r2SCAN+rVV10 + harmonic transition-state theory on rescaled r2SCAN geometries and vibrations gives Cl interstitial migration in TiB2 in P6/mmm (along the fastest axis, parallel to the (001) plane, HCl and H2 partial pressures of 1 bar each, dilute-solution approximation, compound formation neglected) (remark: not checked against measurements; one hop wasn't confirmed by a DFT saddle, so a barrier may be higher) a base-10 logarithm of the permeability in atoms per meter per second at 100 °C of -172.4, a base-10 logarithm of the permeability in atoms per meter per second at 400 °C of -88.0 and a base-10 logarithm of the permeability in atoms per meter per second at 800 °C of -48.8.